First-principles data

Compound  Symmetry  System  Functional  Remark  Result
YbMgAu  Pnma, #62  gold-197 Mössbauer spectra  r2SCAN  -  QS(Au) 1.74 mm/s; electric field gradient Vzz at Au 14.5 ×10²¹ V/m²; quadrupole asymmetry parameter for gold 0.90
Sr4BiAsO  I4mm, #107  CB electrons  HSE06+SOC  -  S (600 K, doping 1e+18 cm⁻³) -448 μV K⁻¹; S (600 K, doping 1e+19 cm⁻³) -257 μV K⁻¹; S (600 K, doping 1e+20 cm⁻³) -112 μV K⁻¹
CaAuIn4  Cmcm, #63  gold-197 Mössbauer spectra  r2SCAN  -  QS(Au) 0.38 mm/s; electric field gradient Vzz at Au 3.50 ×10²¹ V/m²; quadrupole asymmetry parameter for gold 0.36
Au2CuGe  P4/mmm, #123  -  r2SCAN  -  electric field gradient Vzz at Au -16.1 ×10²¹ V/m²; quadrupole asymmetry parameter for gold 0.00; absolute value of the nuclear quadrupole coupling constant of gold 213 MHz; highest NQR transition frequency for Au 106 MHz
MnPt5Ag2  I4/mmm, #139  -  r²SCAN+SOC  -  orbital contribution to the Mn magnetic moment with spins oriented along the c axis 0.024 Bohr magnetons; orbital moment per Mn atom (M ∥ a) 0.027 Bohr magnetons; orbital moment per Ag atom (M ∥ a) -0.002 Bohr magnetons
ordered Hg0.75Cd0.25S  Pmn2_1, #31  -  r²SCAN+rVV10  -  square root of the a-axis mean-square displacement of S at 298 K 0.144 Å; square root of the b-axis mean-square displacement of S at 298 K 0.143 Å; S c-axis RMS displacement at 298 K 0.145 Å
GaF3(10-14) (R-3c) deposited on SiO2(100) (I-42d)  -  -  r²SCAN+rVV10  -  work per unit area to separate the interface into two free surfaces 1.53 J/m^2; interfacial dipole 1.79 eV
Zn2Sn2As3N  C2, #5  H_i, in the growth limit that most favours this defect  r²SCAN with HSE06 band edges  -  charge-state +1 formation energy (EF at the VB maximum) 0.18 eV
SnSbO4  Cmmm  at 600 K  r2SCAN  -  κL 3.9 W/(m·K); monoisotopic lattice thermal conductivity 3.9 W/(m·K); lattice thermal conductivity at a crystallite size of 100 nm 3.3 W/(m·K); lattice thermal diffusivity (D_lat) 1.3 mm²/s; specific-heat-weighted anharmonic phonon linewidth in percent of frequency 6.2; cubic anharmonic force as a percentage of the harmonic force at classical thermal displacements 20
Ba4P2O  Cmce, #64  -  r²SCAN+SOC  The undoped crystal's own electrons and holes change the coefficient by 10 μV/K or more up to 10¹⁸ per cm³ at 900 K, and the second set's often at heavier doping and lower temperature too. Those values hang on the gap, and on giving electrons and holes the same relaxation time. r2SCAN usually makes a gap too narrow. HSE06 gives these bands a gap of 1.58 eV  thermoelectric power of the undoped crystal parallel to the a axis at 600 K -684 μV K⁻¹; intrinsic Seebeck coefficient along the b axis at 900 K -42 μV K⁻¹; thermoelectric power of the undoped crystal parallel to the c axis at 600 K -588 μV K⁻¹
Ba2NF(0001) (R-3m) on top of Sb2TeSe2(0001) (R3m)  -  -  r²SCAN+rVV10 with HSE06 band edges  this method missed its lab check  VBM of Ba2NF relative to Sb2TeSe2 0.30 eV
Bi(0001)/orthorhombic perovskite-structured LaScO3(010) interface  -  -  r²SCAN+rVV10 with HSE06 band edges  -  n-type SBH 3.49 eV